[r2SCAN meta-GGA] CsH3P2O6 (space group P-1): volume = 14.3 Å³/atom
[r²SCAN+rVV10] C16H15ClN4O2 (space group P-1): volume = 9.4 Å³/atom
[r2SCAN meta-GGA] CuFeCrS4 (space group P4122, tetragonal): volume = 16.4 Å³/atom
[r2SCAN meta-GGA] Hf2ZrCo2Pd2As4 (space group Pm): volume = 16.9 Å³/atom